First-principles data

ScAgZnAl [F-43m, no. 216] by HSE => VRH Poisson's ratio 0.321, vL (polycrystal) 4.906 km/s, polycrystalline shear wave velocity 2.519 km/s, Debye temperature from elastic constants 325.3 K
Hf3P4 [I-43d, no. 220] by GGA-PBEsol => VRH Poisson's ratio 0.253, vL (polycrystal) 5.291 km/s, polycrystalline shear wave velocity 3.042 km/s, Debye temperature from elastic constants 394.5 K